Calculated properties

Compound & Symmetry & System & Functional & Remark & Result & experiment \\
\hline
WGeSi & I4mm & - & PET-OMat-S (machine-learned potential) & without LO-TO splitting & highest Γ-point phonon frequency 349 1/cm & - \\
ordered In0.5Ga1.5O3 & Cm & uniaxial [001] strain of +1.6% & DFT-PBE & - & maximum first-shell O–neighbour separation r_max 2.229 Å; average transverse strain -0.524 % & - \\
vaesite (nickel disulphide) & - & ε_biax = +2% in the (001) plane, all other strains zero & DFT-PBEsol & - & density of states within about 0.4 eV of the Fermi energy 0.715 states/eV per atom; strain energy Es 8.626 meV/atom; average in-plane normal stress (+ tensile, − compressive) 4.862 GPa & - \\
bismuth ruthenium iron oxide (Bi2RuFeO6) & R3 & - & MACE-MPA-0 (machine-learned potential) & doubtful: the cell's symmetry or starting geometry may have kept it from a lower structure & volume per atom 13.0 A^3/atom & - \\
InGaAs2 & Pmn21 & on the lattice of InGaP2 & DFT-r2SCAN & - & calculated band-gap energy 1.04 eV & Ga0.5In0.5As (alloy): band gap = 0.8 eV (polycrystal, 100 K, direct, n = 5e16 to 2.5e18 cm-3, photoconductivity) \\
In2GaAlSe6 & R3 & -1.5% uniaxial strain along [11-20] & DFT-PBE & - & average transverse strain 0.534 % & - \\
manganese aluminum & Pm-3m & - & DFT-r2SCAN & not the ground state & net magnetization 0.00 μB/atom & - \\
ZrGeTiSiSe8 & I-4m2 & at 10 GPa & MACE-MPA-0 (machine-learned potential) & - & volume per atom 22.9 A^3/atom & - \\